Computed values

r²SCAN run on SrHfO3 [R-3] finished: in-plane electron effective mass m*ab = 0.48 mₑ, electron effective mass along c = 0.45 mₑ
r²SCAN+U run on MgAl4VO8 [R3m, No. 160] finished: energy separation to the next valence band of the same spin = 0.00 eV
r²SCAN+rVV10 shifted to the HSE06 gap run on Ba2SrAl2P4 [C2/m] finished: calculated energy difference ΔE (absorption onset minus band gap) = 0.35 eV, direct optical absorption onset E_onset at 10 μm⁻¹ = 2.41 eV, direct-transition absorption coefficient α(589 nm) = 2.4 per μm, ideal solar cell efficiency η (thickness L = 0.5 μm, direct absorption) = 19.9 %
r²SCAN+rVV10 run on TlNCl [Immm, No. 71] finished: hole effective mass along a = 0.73 mₑ, hole eff. mass (b direction) = 0.81 mₑ
r²SCAN run on Ti9NbAl2 [P4/mmm, No. 123] finished: mean imaginary dielectric constant ε₂ due to interband transitions at wavelengths of 800 to 2500 nm = 52
r²SCAN run on K3Na3Nb8O15(PO4)5 [R32] finished: spin splitting between the valence band edges = 3.17 eV, opposite-spin conduction band edge above the CBM = 0.10 eV
r²SCAN run on HfNb2Al2 [P4/mbm, No. 127] finished: DOS(EF) = 0.56 per eV per atom
r²SCAN run on Sr2NiIr3Sb4 [P-4m2, No. 115] finished: real relative permittivity (n² − k²) at 633 nm = -2.9, Im(ε) at 633 nm = 9.6
r²SCAN run on Au2SbSe [Cm, No. 8] finished: mean atomic volume = 24.2 Å³/atom
r²SCAN + SOC run on Cs3RbTl2F6 [C2/m, No. 12] finished: hole-band spin splitting = 0.00 meV, linear-in-k valence-band spin-splitting parameter = 0.00 eV Å, conduction-band spin splitting = 0.00 meV, spin-splitting parameter α of the conduction band = 0.00 eV Å
r²SCAN run on LaAu2ZnGa2 [P-3m1, No. 164] finished: ⟨q_Bader⟩(La) = 1.56 e, ⟨q_Bader⟩(Au) = -1.09 e, ⟨q_Bader⟩(Zn) = 0.43 e, ⟨q_Bader⟩(Ga) = 0.10 e
r²SCAN run on Ir4PdGa5 [P4/mmm, No. 123] finished: real relative permittivity (n² − k²) at 633 nm = -0.44, Im(ε) at 633 nm = 14
r²SCAN run on Ta4Fe7Ge6 [Im-3m] finished: ΔEf = -0.11 eV atom⁻¹
r²SCAN run on Ra2SrPaO6 [C2/m, No. 12] finished: worst-axis ρ0λ = 85.0 ×10⁻¹⁶ Ω m², current spin polarization = -100 %
r²SCAN+rVV10 run on AgIn2SbTe2 [Cmc21] finished: zz component of the Ag electric-field-gradient tensor in its principal axis system = -4.60 ×10²¹ V/m², asymmetry parameter of the electric field gradient at Ag = 0.78, zz component of the In electric-field-gradient tensor in its principal axis system = -12.4 ×10²¹ V/m², asymmetry parameter of the electric field gradient at In = 0.14, magnitude of the In quadrupole coupling constant = 232 MHz, max. NQR freq. (In) = 38.6 MHz
HSE06 run on La3SbSe6 [Cmc2_1, No. 36] finished: calculated band-gap energy = 1.69 eV
r²SCAN run on Ti4Fe2O [Fd-3m, No. 227] finished: magnetic moment at the Fe site = 2.00 μB
r²SCAN+rVV10 run on CuPtCl6 [C2/m, No. 12] finished: ΔEf = -0.69 eV atom⁻¹
r²SCAN run on TiRu3Be8 [P3m1] finished: minimum Be–Be interatomic distance = 2.12 Å, closest Ru–Be contact distance = 2.49 Å, closest Ti–Be contact distance = 2.55 Å
r²SCAN run on Cs2Al2As2O7 [Imm2] finished: B0 = 52 GPa
r²SCAN run on Rh2SnSi [Pmmn, No. 59] finished: ΔEf = -0.70 eV atom⁻¹
r²SCAN run on VNi2Cu [P4/mmm, No. 123] finished: worst-axis ρ0λ = 8.89 ×10⁻¹⁶ Ω m², current spin polarization = 2 %
r²SCAN run on Mn2FeGeN [P4/mmm, No. 123] finished: magnitude of the N quadrupole coupling constant = 0.280 MHz, max. NQR freq. (N) = 0.247 MHz
r²SCAN run on Y4Al3Si [Imm2] finished: mean atomic volume = 24.2 Å³/atom
r²SCAN run on orthorhombic dicalcium germanide finished: electron density-of-states effective mass = 0.40 mₑ, NC (300 K) = 6.5e+18 cm^-3, E_CB2 − E_CB1 = 0.58 eV, effective mass (holes) = 0.47 mₑ, density of states effective mass of holes = 0.84 mₑ, 300 K effective density of valence-band states NV = 1.9e+19 cm^-3
r²SCAN run on Y4BSeS2 [I-4m2] finished: B0 = 88 GPa
r²SCAN run on MnCoCuZn [F-43m] finished: saturation magnetization = 1.20 T, spin polarisation at the Fermi level = 20 %
r²SCAN run on Sc4Ru3Ir [I4/mmm, No. 139] finished: reflectance dip wavelength = 680 nm, reflectance at the dip minimum = 36 %
r²SCAN+U+rVV10 shifted to the HSE06 gap run on Fe2CrCl8 [Cm] finished: calculated energy difference ΔE (absorption onset minus band gap) = 0.09 eV, direct optical absorption onset E_onset at 10 μm⁻¹ = 1.40 eV, direct-transition absorption coefficient α(589 nm) = 2.1 per μm, ideal solar cell efficiency η (thickness L = 0.5 μm, direct absorption) = 21.8 %
r²SCAN+U run on BaCu2Ge3O9·H2O [Cmcm, No. 63] finished: barium 5p occupation number per atom = 5.9, occupied Ba 5p band center relative to the valence band maximum = -11.48 eV, copper 3d occupation number per atom = 9.2, occupied Cu 3d band center relative to the valence band maximum = -3.46 eV, germanium 4s occupation number per atom = 0.6, occupied Ge 4s band center relative to the valence band maximum = -8.42 eV
r²SCAN+rVV10 run on CsMgPuTe3 [Cmcm, No. 63] finished: me* = 4.90 mₑ
r²SCAN+rVV10 shifted to the HSE06 gap run on Ca2PbI6 [R-3m] finished: index of refraction at 589 nm for light polarized perpendicular to the c-axis = 2.25, c-axis refractive index at 589 nm = 2.22